| crystal | space group | system | theory | result |
|---|---|---|---|---|
| In2GaAl2Sb5 | #119 | - | GGA-PBEsol | lowest optical-branch frequency at the BZ center (negative for an imaginary mode) 32.39 cm^-1 |
| CrFCl2 | Immm | +1% biaxial strain in the (001) plane | r2SCAN+rVV10 | reciprocal of the direction-averaged inverse hole effective mass 1.961 m0; largest on-site spin moment 2.914 Bohr magnetons; strain-induced change in total energy 1.944 meV/atom; average in-plane normal stress (+ tensile, − compressive) 1.789 GPa |